Simulation summary

Formula & Symmetry & Functional & Theoretical Kane energy at the minimum direct band gap [eV] \\
\hline
orthorhombic NaLiTe & Pnma & r2SCAN & 3.70 \\